Calculated properties

| Crystal | Space group | Functional | Formation energy [eV per atom] |
|---|---|---|---|
| Li2Ba4Cd3P6 | Cmcm | r2SCAN | -0.97 |
| Gd4As3 | I-43d | r2SCAN+rVV10 | -1.51 |
| manganese tantalum telluride (MnTa2Te6) | C2/m | r2SCAN+rVV10 | -0.40 |
| zinc beryllium telluride (ZnBe3Te4) | I-42m | HSE06 | -0.52 |
| CeRhIn5 | P4/mmm | r2SCAN | -0.57 |
| cesium rubidium yttrium fluoride (Cs2RbYF6) | Fm-3m | r2SCAN | -3.57 |
| calcium platinum arsenide (CaPt3As) | P4/nmm | r2SCAN | -0.80 |
| vanadium nitride (V8N) | C2/m | r2SCAN | -0.36 |